DFT results

PBEsol run on α-cristobalite SiO2(101) with 4.9 single silanols per nm², band of the Si-O stretch of O bonded to Si and Zr (one mode per cell) at the reacting site before the step Zr-O-H* + HfCl4 → Zr-O-HfCl3* + HCl (earlier: ZrCl4 binds at O-H and loses Cl as HCl, then H2O replaces the grafted group's Cl with OH, releasing HCl (three times)), 1.6 nm² cell finished: average bond length for the stretching mode = 1.621 angstrom